Calculated properties

We ran r²SCAN+U on Mn4Ta2O9 in P-3c1 and found that its modulus of elasticity in shear is 56 GPa and its elastic modulus (E) is 150 GPa.

When Ba2F20FeZr3 in P1, No. 1 is calculated with DFT (r2SCAN), the modulus of elasticity in shear is 10 GPa and the elastic modulus (E) is 26 GPa.